gas-phase addition reaction of RuOF$_{4}$ with SiH$_{2}$Cl$_{2}$ giving Ru(SiH$_{2}$ClO)ClF$_{4}$
functional: ωB97M-V//ωB97X-D3(BJ)
remark: spin-contaminated
κ$_{Eckart}$ (singlet path, highest TS, 100 °C): 1
κ$_{Eckart}$ (singlet path, highest TS, 200 °C): 1
κ$_{Eckart}$ (singlet path, highest TS, 300 °C): 1
κ$_{Eckart}$ (singlet path, highest TS, 400 °C): 1